When the reaction [C4H9O3P]H* + HfCl4 → [C4H9O3P]HfCl3* + HCl at a full inhibitor layer of butylphosphonic acid (bound by BuPO3H2 → PC4H10O3* + ½ H2; 5.6 per nm²), less one molecule per cell, on clean TiN(100) surface (A = 1.78 nm², P = 10 Pa) is calculated with transition-state theory on optB88-vdW//r2SCAN+rVV10 (remark: not checked against measurements; an unconfirmed saddle; the separated products may be too high; with estimated vibrations), the log10 of the net rate per site in s⁻¹ at 150 °C, ignoring competing reactions is -15.4, the log10 of the net rate per site in s⁻¹ at 250 °C, ignoring competing reactions is -12.6 and the log10 of the net rate per site in s⁻¹ at 350 °C, ignoring competing reactions is -10.8.
We ran transition-state theory on r2SCAN+rVV10 on 2,2,6,6-tetramethyl-3,5-heptanedione (enol) adsorbed on clean Ru(0001) (A = 1.57 nm², P = 10 Pa) and found that its log10 of the fractional coverage of physisorbed or chemisorbed intact molecules in equilibrium with the gas at 250 °C, not counting reactions is 0.0.
We ran rev-vdW-DF2 on Si2H6* → SiH3SiH2* + H* on Si-terminated C54-TiSi2(111) with preadsorbed CH3CH(CH3)O at 4.4 nm⁻² (periodic surface cell of 1.36 square nanometres) (remark: not checked against measurements; the surface itself rearranges; the layer rearranges into a lower form than its reference; an adsorbed state may be short-lived; the layer rearranges into a higher form than its reference, and a lower one may exist; the layer has a lower arrangement that the search missed; the search may have missed a lower arrangement of the layer) and found that its reaction energy with each species adsorbed separately is 0.40 eV.
We ran HSE06 hybrid DFT on interstitial C in C (Fd-3m) (charge +1, spin 1/2, about D2 symmetry, nucleus: C with 4 C at 1.52 to 1.54 Å, 4.64 Å from the atom with the most spin, mean of 4 alike) and found that its A_iso(¹³C) is 3.21 MHz, its ¹³C anisotropic hyperfine parameter b (A∥ = a + 2b) is 0.47 MHz, its integrated spin magnetization in the atom's Voronoi volume is 0.004 electrons and its l = 1 component of the spin population in the atom's PAW sphere is 0.002 electrons.
When a substitutional carbon impurity at the silicon site (C_Si) in zinc-blende GeSi (F-43m) is calculated with DD-RSH-CAM, the sole stable charge state is 0.00 e.
We ran optB88-vdW//r2SCAN+rVV10 on the reaction Hf(MeCp)2Me(OMe) → Hf(MeCp)2(OMe)* + Me* (Hf(MeCp)2Me(OMe) = methoxo(methyl)bis(methylcyclopentadienyl)hafnium) on clean Mo(110) (1.12 nm² periodic slab model) (remark: r2SCAN+rVV10 missed its lab check on barriers) and found that its transition-state energy relative to the separated reactants is -1.42 eV.
We ran r2SCAN meta-GGA on an O atom (bonded to 3 In and 1 Zn; 2.91 Å from the defect) at interstitial H (charge +1; as a hydroxyl; nearest metals Zn at 2.3 Å, Zn at 2.4 Å, In at 2.6 Å, Zn at 2.7 Å and Ga at 2.9 Å) in amorphous InGaZnO4 of low density (4.75 g/cm³) (remark: not checked against measurements; a learned potential made the glass; without the cell's charged background, about 0.2 eV higher per unit of positive charge; with the core hole its sign may differ) and found that its initial-state O 1s binding energy relative to the average for oxygen in the defect-free film is 0.25 eV and its initial-state ΔBE(O 1s) vs. the same atom without the defect is 0.25 eV.
When CH3C(CH2)N(ads) → CH3C(CH)N(ads) + H(ads) on CoSi(100) with mixed Co/Si termination is calculated with RPBE//rev-vdW-DF2, the activation energy from the adsorbed reactant is 0.81 eV.
When a C atom (in C6H6N; bonded to H and 2 C, and to 2 Co of the surface) of the adsorbed product of the step aniline → NHPh* + H* (aniline dissociates at a bond to H) on clean Co(0001) (adsorbed at a surface density of 1.19 × 10¹⁴ per cm²) is calculated with PBEsol ΔSCF on r2SCAN+rVV10 geometries (remark: not checked against measurements; the product may have lower forms), the ΔBE(C 1s) vs. C bonded to H and 2 C in C6H5NH2(g) (heavy-neighbor distances 1.39 and 1.40 Å, adsorbate-free surface work function added) is -0.13 eV.
We ran ωB97X-D3(BJ) on the RhCl(CO)2 + SiH2I2 → RhI(CO)2 + SiH2ClI ligand-exchange transition state in the gas phase (via the spin-singlet route) and found that its breaking rhodium–chlorine bond distance is 2.37 Å, its Mayer bond order of the scissile rhodium–chlorine bond is 0.49, its breaking silicon–iodine bond distance is 2.73 Å, its Mayer bond order of the scissile silicon–iodine bond is 0.65, its r_Rh–I (forming bond) is 2.59 Å and its Mayer bond order between the bond-forming Rh and I atoms is 0.65.
We ran PBEsol on r2SCAN geometries on dissolved Co in MoP (P-6m2) (rich limits set by the pure elements or spontaneous vacancies, ignoring other compounds) (remark: the same calculation in r2SCAN missed its lab check; this route is in doubt) and found that its equilibrium activation energy Q for diffusion via P vacancies in the Mo-rich limit, measured from its lowest-energy site is 3.67 eV and its equilibrium activation energy Q for diffusion via P vacancies in the P-rich limit, measured from its lowest-energy site is 8.25 eV.
We ran r2SCAN+rVV10 on a freestanding (100)-oriented antipolar Pbca HfO2 thin film with a thickness of 6 cation layers (HF adsorbed on both surfaces at 1 per 26 Å² each, indexed to lattice parameters 10.0, 5.2 and 5.0 Å) (remark: not checked against measurements) and found that its mean metal–ligand bond distance ⟨d⟩ in metal layer 1 numbered from the surface and averaged over the two faces is 2.082 Å, its mean metal–ligand bond distance ⟨d⟩ in metal layer 2 numbered from the surface and averaged over the two faces is 2.131 Å and its mean metal–ligand bond distance ⟨d⟩ in metal layer 3 numbered from the surface and averaged over the two faces is 2.134 Å.
When the oxidation of the Si–Sn linkage in the SiGeSn model compound SiF3–SnH3 with AcOOH in H2O (extra explicit H2O: 3, etchant: 1 mol/L, reaction type: multistep oxidation) is calculated with r2SCAN-D4/SMD//B3LYP-D4 (remark: this method missed its lab check; the change with temperature is unreliable), the common logarithm of the transition-state theory (TST) rate per bond per second in 1 molar etchant at 80 °C is 7.5.
When the gas-phase reaction MoCl5(OSiMe3) → MoCl5 + OSiMe3 is calculated with a collision-limit estimate on r2SCAN-D4//PBE0-D3(BJ) (remark: not checked against measurements), the upper bound on log10(k∞/s⁻¹) at 200 °C is -9.8, the upper bound on log10(k∞/s⁻¹) at 300 °C is -4.7 and the upper bound on log10(k∞/s⁻¹) at 400 °C is -1.0.
We ran optB88-vdW//rev-vdW-DF2 on TaI4 (P-1) (remark: not checked against measurements) and found that its enthalpy of formation at 298 K from solid Ta and I2 gas at 1 bar (harmonic approximation) is -0.810 eV atom⁻¹.
We ran HSE06 hybrid DFT on an O vacancy holding one H in amorphous In-Ga oxide (In:Ga = 1:1) (mean over 5 sites with 3 In + 1 Ga around the site) (remark: a learned potential made the glass; not checked against measurements) and found that its H incorporation energy per atom in the vacancy, referenced to H2 gas, charge 0 when empty and +1 when filled, Fermi level at the CBM (negative is favorable) is -0.40 eV and its H incorporation energy per atom in the vacancy, referenced to H2 gas, charge +2 when empty and +1 when filled, Fermi level at the CBM (negative is favorable) is -0.47 eV.